Simulation summary

compound  space group  system  functional  remark  cut-off frequency below which phonon modes account for 50% of the lattice heat conduction [THz]  mean free path below which phonons carry 50% of the heat [nm]
3C-SiC  F-43m, #216  point defect Cu$_\text{i}$, defect charge +1, conc. 1E20 cm-3, temp. 300 K, relaxation-time approx., w/o free-carrier scattering  HSE06 (partly with r2SCAN force constants) + T-matrix and Boltzmann transport  the same calculation in r2SCAN missed its lab check on dopants that give free carriers; the defect's scattering is probably a little low; may not be converged in the phonon mesh  2.6  1200
w-AlN  -  point defect Ca$_\text{Al}$, defect charge -1, conc. 1E20 cm-3, temp. 300 K, relaxation-time approx., w/o free-carrier scattering  HSE06 (partly with r2SCAN force constants) + T-matrix and Boltzmann transport  the same calculation in r2SCAN missed its lab check on dopants that give free carriers; the defect's scattering is probably a little low  3.3  340
alpha-Al$_{2}$O$_{3}$  R-3c, #167  point defect Fe$_\text{Al}$, neutral defect with 5 unpaired electrons, concentration 1 × 10²⁰ cm⁻³, T = 300 K, RTA  HSE06 (partly with r2SCAN force constants) + T-matrix and Boltzmann transport  the same calculation in r2SCAN missed its lab check; leaves out scattering by the defect's spin or reorientation  4.5  53
bixbyite In$_{2}$O$_{3}$  Ia-3, #206  point defect P$_\text{In}$, In(C2) site, q = +2, without phonon-carrier scattering, n$_{def}$ = 1e20 cm⁻³, T = 300 K, RTA  PBEsol (partly with r2SCAN force constants) + T-matrix and Boltzmann transport  the same calculation in r2SCAN missed its lab check on dopants that give free carriers; the defect's scattering is probably a little low  1.1  140
cubic BAs  F-43m  Al on B's site, neutral, 1e20 defects/cm³, 300 K, relaxation-time approximation  PBEsol (partly with r2SCAN force constants) + T-matrix and Boltzmann transport  the same calculation in r2SCAN missed its lab check  3.2  260
beta-Si$_{3}$N$_{4}$  -  point defect Mg$_\text{i}$, defect charge +2, conc. 1E20 cm-3, temp. 300 K, relaxation-time approx., w/o free-carrier scattering  PBEsol (partly with r2SCAN force constants) + T-matrix and Boltzmann transport  the same calculation in r2SCAN missed its lab check on dopants that give free carriers; the defect's scattering is probably a little low; this method makes the pure crystal's conductivity far too high; rough, as an atom is too loosely held to be harmonic  4.3  210
rock-salt MgO  -  vacant O lattice site, BTE-RTA at 300 K, neutral defect density of 1e20 cm^-3  r2SCAN + T-matrix and Boltzmann transport  this method missed its lab check; the change in the bonds probably reaches beyond the atoms calculated; a lower structure may have been missed; this charge state may not be the stable one  6.3  39
C  Fd-3m  Zr on C's site, neutral, 1e20 defects/cm³, 300 K, relaxation-time approximation  r2SCAN + T-matrix and Boltzmann transport  this method missed its lab check  10  140
wurtzite InN  P6$_{3}$mc, #186  point defect Al$_\text{In}$, BTE-RTA at 300 K, neutral defect density of 1e20 cm^-3  PBEsol (partly with r2SCAN force constants) + T-matrix and Boltzmann transport  the same calculation in r2SCAN missed its lab check; the host's gap nearly or wholly closes in this functional  1.7  360
diamond cubic Si  -  point defect Y$_\text{Si}$, defect charge +1, Y in a relaxed off-site position, scattering by free carriers excluded, 1e20 defects per cm³, at 300 K within the RTA  HSE06 (partly with r2SCAN force constants) + T-matrix and Boltzmann transport  the same calculation in r2SCAN missed its lab check on dopants that give free carriers; rough, as its electronic state depends on the k-points  1.0  2500
zinc-blende BP  F-43m, #216  point defect O$_\text{P}$, RTA solution at 300 K, charge-neutral centers with 1 unpaired electron, N$_{def}$ = 1×10^20 cm^-3  r2SCAN + T-matrix and Boltzmann transport  this method missed its lab check; leaves out scattering by the defect's spin or reorientation  4.1  610
zinc-blende GaP  -  point defect Mg$_\text{Ga}$, defect charge -1, conc. 1E20 cm-3, temp. 300 K, relaxation-time approx., w/o free-carrier scattering  r2SCAN + T-matrix and Boltzmann transport  this method missed its lab check on dopants that give free carriers; the defect's scattering is probably a little low  1.8  580
zinc-blende InP  F-43m  Er on In's site, neutral, 1e20 defects/cm³, 300 K, relaxation-time approximation  r2SCAN + T-matrix and Boltzmann transport  this method missed its lab check  1.2  200
wurtzite GaN  -  point defect Cu$_\text{i}$, defect charge +1, conc. 1E20 cm-3, temp. 300 K, relaxation-time approx., w/o free-carrier scattering  r2SCAN + T-matrix and Boltzmann transport  this method missed its lab check on dopants that give free carriers; the defect's scattering is probably a little low  2.0  880
zinc-blende GeSi  -  point defect Be$_\text{Ge}$, ordered model, q = -2, n$_{def}$ = 1×10²⁰ cm⁻³, T = 300 K, BTE-RTA without phonon-carrier scattering  r2SCAN + T-matrix and Boltzmann transport  this method missed its lab check on dopants that give free carriers; the real, disordered material conducts heat much less well  1.8  790
baddeleyite (ZrO$_{2}$)  -  point defect N$_\text{O}$, O_3c site, defect charge -1, N$_{def}$ = 1×10²⁰ cm⁻³, scattering by carriers omitted, BTE-RTA, 300 K  HSE06 (partly with r2SCAN force constants) + T-matrix and Boltzmann transport  the same calculation in r2SCAN missed its lab check on dopants that give free carriers; the defect's scattering is probably a little low; the host's anharmonic force constants fit less well than usual  2.8  31
rutile GeO2  P42/mnm  vacancy on O's site, charge +2, no free-carrier scattering, 1e20 defects/cm³, 300 K, relaxation-time approximation  HSE06 (partly with r2SCAN force constants) + T-matrix and Boltzmann transport  the same calculation in r2SCAN missed its lab check on dopants that give free carriers; the defect's scattering is probably a little low; a lower structure may have been missed; this charge state may not be the stable one  3.5  65
zinc-blende GaAs  F-43m  Y on Ga's site, neutral, 1e20 defects/cm³, 300 K, relaxation-time approximation  HSE06 (partly with r2SCAN force constants) + T-matrix and Boltzmann transport  the same calculation in r2SCAN missed its lab check; from a small supercell, whose images affect the defect strongly  2.2  97
beta-Ga2O3  C2/m  vacancy on O's site, fourfold O site, charge +2, no free-carrier scattering, 1e20 defects/cm³, 300 K, relaxation-time approximation  HSE06 (partly with r2SCAN force constants) + T-matrix and Boltzmann transport  the same calculation in r2SCAN missed its lab check on dopants that give free carriers; the defect's scattering is probably a little low; a lower structure may have been missed; this charge state may not be the stable one  2.1  74
c-BN  -  point defect F$_\text{i}$, defect charge -1, conc. 1E20 cm-3, temp. 300 K, relaxation-time approx., w/o free-carrier scattering  HSE06 (partly with r2SCAN force constants) + T-matrix and Boltzmann transport  the same calculation in r2SCAN missed its lab check on dopants that give free carriers; the defect's scattering is probably a little low  5.5  590
zinc-blende InAs  -  point defect Sn$_\text{As}$, defect charge -1, conc. 1E20 cm-3, temp. 300 K, relaxation-time approx., w/o free-carrier scattering  PBEsol (partly with r2SCAN force constants) + T-matrix and Boltzmann transport  the same calculation in r2SCAN missed its lab check on dopants that give free carriers; the defect's scattering is probably a little low; the host's gap nearly or wholly closes in this functional  0.92  320
diamond-cubic Ge  Fd-3m  Rh on Ge's site, charge -1, no free-carrier scattering, 1e20 defects/cm³, 300 K, relaxation-time approximation  PBEsol (partly with r2SCAN force constants) + T-matrix and Boltzmann transport  the same calculation in r2SCAN missed its lab check on dopants that give free carriers; rough, as its electronic state depends on the k-points; the host's gap nearly or wholly closes in this functional; the force constants are rough; sensitive to a small gap between the defect's levels  2.1  60
wurtzite ZnO  P63mc  As on Zn's site, charge +3, no free-carrier scattering, 1e20 defects/cm³, 300 K, relaxation-time approximation  PBEsol (partly with r2SCAN force constants) + T-matrix and Boltzmann transport  the same calculation in r2SCAN missed its lab check on dopants that give free carriers; the defect's scattering is probably a little low  1.5  170
cubic AlAs  -  point defect O$_\text{As}$, defect charge +1, O in a relaxed off-site position, scattering by free carriers excluded, 1e20 defects per cm³, at 300 K within the RTA  r2SCAN + T-matrix and Boltzmann transport  this method missed its lab check on dopants that give free carriers; the defect's scattering is probably a little low  1.5  360
zinc indium gallium oxide (ZnInGaO$_{4}$)  R3m, #160  point defect Ta$_\text{Ga}$, ordered model, q = +2, n$_{def}$ = 1×10²⁰ cm⁻³, T = 300 K, BTE-RTA without phonon-carrier scattering  PBEsol (partly with r2SCAN force constants) + T-matrix and Boltzmann transport  the same calculation in r2SCAN missed its lab check on dopants that give free carriers; the defect's scattering is probably a little low; the real, disordered material conducts heat much less well  1.3  220
baddeleyite-type HfO$_{2}$  -  point defect H$_\text{O}$, O_3c site, defect charge +1, N$_{def}$ = 1×10²⁰ cm⁻³, scattering by carriers omitted, BTE-RTA, 300 K  HSE06 (partly with r2SCAN force constants) + T-matrix and Boltzmann transport  the same calculation in r2SCAN missed its lab check on dopants that give free carriers; the defect's scattering is probably a little low; the host's anharmonic force constants fit less well than usual  2.2  40